First-principles data

We ran r²SCAN with half a core hole on an O atom (neighbours Ga at 1.85 Å (which has 4 O), Zn at 2.11 Å (4 O), Zn at 2.14 Å (4 O), In at 2.17 Å (6 O)) in non-crystalline InGaZnO4 (defect-free quenched configuration #2, spectral broadening 1 eV, measured ZnO peak used as the energy calibration standard) (remark: not checked against measurements; a learned potential made the glass) and found that its O K-edge XAS peak cross-section (1st of 3 peaks) is 1.19 Mb, its maximum cross-section σ_max of O K-edge absorption peak 2 of 3 is 1.18 Mb and its O K-edge absorption cross section at the 3rd of 3 peaks is 1.10 Mb. We ran r²SCAN with half a core hole on an O atom (neighbours In at 2.12 Å (which has 4 O), In at 2.19 Å (5 O), In at 2.26 Å (4 O), In at 2.46 Å (5 O); 2.33 Å from the defect) at an O vacancy (charge 0; the missing O was bonded to 4 In; nearest metals In at 1.5 Å, In at 2.1 Å, In at 2.2 Å, In at 2.6 Å and Zn at 3.7 Å) in amorphous In-Ga-Zn-O (In:Ga:Zn = 5:1:6) (broadened by 1 eV, energy scale aligned to the experimental peak of ZnO) (remark: not checked against measurements; a learned potential made the glass) and found that its O K-edge XAS peak cross-section (1st of 3 peaks) is 1.13 Mb, its maximum cross-section σ_max of O K-edge absorption peak 2 of 3 is 0.82 Mb and its O K-edge absorption cross section at the 3rd of 3 peaks is 1.08 Mb. When an O atom (neighbours In at 2.11 Å (which has 5 O), In at 2.12 Å (6 O), In at 2.13 Å (6 O), In at 2.34 Å (6 O)) in non-crystalline In2O3 (defect-free quenched configuration #3, spectral broadening 1 eV, measured ZnO peak used as the energy calibration standard) is calculated with LAK with a full core hole on r²SCAN geometries (remark: not checked against measurements; a learned potential made the glass), the O K-edge XAS peak cross-section (1st of 4 peaks) is 1.18 Mb, the maximum cross-section σ_max of O K-edge absorption peak 2 of 4 is 0.77 Mb, the O K-edge absorption cross section at the 3rd of 4 peaks is 0.80 Mb and the σ_peak (O K-edge, peak 4 of 4) is 0.29 Mb. When an O atom (of a hydroxyl; neighbours Zn at 2.03 Å (which has 4 O), Zn at 2.07 Å (4 O), In at 2.27 Å (6 O); H at 0.988 Å; 0.99 Å from the defect) at interstitial H (charge +1; as a hydroxyl; nearest metals Zn at 2.2 Å, Zn at 2.5 Å, Zn at 2.5 Å, In at 2.7 Å and Zn at 3.1 Å) in amorphous In-Ga-Zn oxide (In:Ga:Zn = 1:1:2) (1 eV broadening, energy scale calibrated to ZnO's measured peak) is calculated with LAK with a full core hole on r²SCAN geometries (remark: not checked against measurements; a learned potential made the glass), the O K-edge XAS cross section at the maximum of the sole peak is 1.39 Mb. We ran LAK with a full core hole on r²SCAN geometries on an O atom (neighbours Zn at 1.91 Å (which has 3 O), Ga at 1.93 Å (4 O), Zn at 1.99 Å (4 O), Zn at 2.17 Å (4 O); 2.67 Å from the defect) at an O vacancy (charge 0; the missing O was bonded to 1 Ga and 3 Zn; nearest metals Zn at 1.5 Å, Ga at 1.5 Å, Zn at 2.0 Å, Zn at 2.3 Å and Zn at 3.4 Å) in amorphous In-Ga-Zn-O (In:Ga:Zn = 1:3:6) (broadened by 1 eV, energy scale aligned to the experimental peak of ZnO) (remark: not checked against measurements; a learned potential made the glass) and found that its O K-edge XAS peak cross-section (1st of 3 peaks) is 0.93 Mb, its maximum cross-section σ_max of O K-edge absorption peak 2 of 3 is 0.82 Mb and its O K-edge absorption cross section at the 3rd of 3 peaks is 0.62 Mb. We ran LAK with a full core hole on r²SCAN geometries on an O atom (neighbours In at 2.03 Å (which has 4 O), In at 2.14 Å (4 O), In at 2.17 Å (6 O); 2.0 Å from the defect) at an O vacancy (charge +2; the missing O was bonded to 4 In; nearest metals In at 2.2 Å, In at 2.2 Å, In at 2.7 Å, In at 3.4 Å and In at 3.7 Å) in amorphous In-Ga-Zn-O (In:Ga:Zn = 4:1:1) (broadened by 1 eV, energy scale aligned to the experimental peak of ZnO) (remark: not checked against measurements; a learned potential made the glass; includes a lasting rearrangement of the glass) and found that its O K-edge XAS peak cross-section (1st of 2 peaks) is 1.14 Mb and its maximum cross-section σ_max of O K-edge absorption peak 2 of 2 is 0.60 Mb. When an O atom (neighbours Zn at 1.90 Å (which has 4 O), Zn at 2.04 Å (5 O), In at 2.09 Å (5 O), Zn at 2.22 Å (5 O)) in amorphous In-Zn oxide (In:Zn = 1:3) (defect-free, quenched sample 2, 1 eV broadening, energy scale calibrated to ZnO's measured peak) is calculated with r²SCAN with half a core hole (remark: not checked against measurements; a learned potential made the glass), the O K-edge XAS peak cross-section (1st of 2 peaks) is 1.09 Mb and the maximum cross-section σ_max of O K-edge absorption peak 2 of 2 is 0.92 Mb. We ran r²SCAN with half a core hole on an O atom (neighbours Ga at 1.84 Å (which has 4 O), Zn at 1.94 Å (4 O), In at 2.03 Å (6 O)) in amorphous In-Ga-Zn-O (In:Ga:Zn = 2:1:1) (defect-free quenched configuration #3, spectral broadening 1 eV, measured ZnO peak used as the energy calibration standard) (remark: not checked against measurements; a learned potential made the glass) and found that its O K-edge XAS cross section at the maximum of the sole peak is 1.12 Mb. We ran LAK with a full core hole on r²SCAN geometries on an O atom (neighbours Ga at 1.82 Å (which has 4 O), Ga at 1.89 Å (4 O), Ga at 2.11 Å (5 O); 2.31 Å from the defect) at an O vacancy (charge +2; the missing O was bonded to 4 Ga; nearest metals Ga at 2.1 Å, Ga at 2.2 Å, Ga at 2.3 Å, Ga at 2.4 Å and Ga at 3.3 Å) in non-crystalline Ga2O3 (broadened by 1 eV, energy scale aligned to the experimental peak of ZnO) (remark: not checked against measurements; a learned potential made the glass) and found that its O K-edge XAS peak cross-section (1st of 3 peaks) is 1.31 Mb, its maximum cross-section σ_max of O K-edge absorption peak 2 of 3 is 0.83 Mb and its O K-edge absorption cross section at the 3rd of 3 peaks is 0.37 Mb. When an O atom (neighbours Zn at 1.97 Å (which has 4 O), Zn at 2.00 Å (4 O), Zn at 2.07 Å (4 O), In at 2.09 Å (5 O)) in amorphous In-Ga-Zn oxide (In:Ga:Zn = 1:3:2) (defect-free, quenched sample 4, 1 eV broadening, energy scale calibrated to ZnO's measured peak) is calculated with r²SCAN with half a core hole (remark: not checked against measurements; a learned potential made the glass), the O K-edge XAS peak cross-section (1st of 3 peaks) is 0.98 Mb, the maximum cross-section σ_max of O K-edge absorption peak 2 of 3 is 1.15 Mb and the O K-edge absorption cross section at the 3rd of 3 peaks is 0.46 Mb. We ran r²SCAN with a full core hole on an O atom (neighbours In at 2.07 Å (which has 6 O), In at 2.12 Å (6 O), In at 2.21 Å (6 O), Zn at 2.30 Å (5 O)) in amorphous In-Ga-Zn-O (In:Ga:Zn = 10:1:1) (defect-free quenched configuration #3, spectral broadening 1 eV, measured ZnO peak used as the energy calibration standard) (remark: not checked against measurements; a learned potential made the glass) and found that its O K-edge XAS peak cross-section (1st of 2 peaks) is 1.02 Mb and its maximum cross-section σ_max of O K-edge absorption peak 2 of 2 is 0.79 Mb. When an O atom (of a hydroxyl; neighbours Ga at 1.93 Å (which has 4 O), In at 2.23 Å (6 O); H at 0.980 Å; 0.98 Å from the defect) at interstitial H (charge +1; as a hydroxyl; nearest metals Ga at 2.5 Å, In at 2.7 Å, Ga at 2.9 Å, Ga at 3.2 Å and In at 3.2 Å) in amorphous In-Ga oxide (In:Ga = 3:1) (1 eV broadening, energy scale calibrated to ZnO's measured peak) is calculated with r²SCAN with half a core hole (remark: not checked against measurements; a learned potential made the glass), the O K-edge XAS peak cross-section (1st of 2 peaks) is 1.09 Mb and the maximum cross-section σ_max of O K-edge absorption peak 2 of 2 is 1.16 Mb. When an O atom (neighbours Zn at 1.93 Å (which has 5 O), In at 2.12 Å (6 O), In at 2.15 Å (6 O), In at 2.27 Å (6 O)) in amorphous indium-zinc oxide (1:1 In:Zn) (defect-free quenched configuration #3, spectral broadening 1 eV, measured ZnO peak used as the energy calibration standard) is calculated with r²SCAN with half a core hole (remark: not checked against measurements; a learned potential made the glass), the O K-edge XAS peak cross-section (1st of 3 peaks) is 1.01 Mb, the maximum cross-section σ_max of O K-edge absorption peak 2 of 3 is 1.02 Mb and the O K-edge absorption cross section at the 3rd of 3 peaks is 0.93 Mb. When an O atom (neighbours Ga at 1.89 Å (which has 5 O), Ga at 1.92 Å (4 O), In at 2.26 Å (6 O), In at 2.26 Å (5 O)) in amorphous indium-gallium oxide (1:1 In:Ga) (defect-free quenched configuration #4, spectral broadening 1 eV, measured ZnO peak used as the energy calibration standard) is calculated with r²SCAN with a full core hole (remark: not checked against measurements; a learned potential made the glass), the O K-edge XAS peak cross-section (1st of 3 peaks) is 0.80 Mb, the maximum cross-section σ_max of O K-edge absorption peak 2 of 3 is 1.01 Mb and the O K-edge absorption cross section at the 3rd of 3 peaks is 0.93 Mb. We ran LAK with a full core hole on r²SCAN geometries on an O atom (neighbours Zn at 1.94 Å (which has 4 O), Ga at 2.06 Å (5 O), Zn at 2.12 Å (5 O), In at 2.30 Å (5 O); 3.25 Å from the defect) at an O vacancy (charge 0; the missing O was bonded to 3 In and 1 Zn; nearest metals In at 1.8 Å, Zn at 1.8 Å, In at 2.5 Å, In at 3.1 Å and Zn at 3.6 Å) in amorphous In-Ga-Zn-O (In:Ga:Zn = 4:2:3) (broadened by 1 eV, energy scale aligned to the experimental peak of ZnO) (remark: not checked against measurements; a learned potential made the glass) and found that its O K-edge XAS peak cross-section (1st of 2 peaks) is 1.16 Mb and its maximum cross-section σ_max of O K-edge absorption peak 2 of 2 is 0.50 Mb. When an O atom (neighbours Ga at 1.80 Å (which has 4 O), In at 2.11 Å (5 O), In at 2.17 Å (5 O); 1.6 Å from the defect) at an O vacancy (charge +2; the missing O was bonded to 2 In, 1 Ga and 1 Zn; nearest metals Zn at 2.0 Å, Ga at 2.4 Å, In at 2.4 Å, In at 2.4 Å and Zn at 3.2 Å) in amorphous In-Ga-Zn-O (In:Ga:Zn = 2:1:2) (broadened by 1 eV, energy scale aligned to the experimental peak of ZnO) is calculated with r²SCAN with half a core hole (remark: not checked against measurements; a learned potential made the glass; includes a lasting rearrangement of the glass), the O K-edge XAS peak cross-section (1st of 4 peaks) is 1.08 Mb, the maximum cross-section σ_max of O K-edge absorption peak 2 of 4 is 1.09 Mb, the O K-edge absorption cross section at the 3rd of 4 peaks is 0.59 Mb and the σ_peak (O K-edge, peak 4 of 4) is 0.63 Mb.